| Formula | Space group | Theory | Harmonic mean of the directional hole effective masses [m0] |
|---|---|---|---|
| Tl6OSe2 | P-3m1 | DFT-r2SCAN | 0.578 |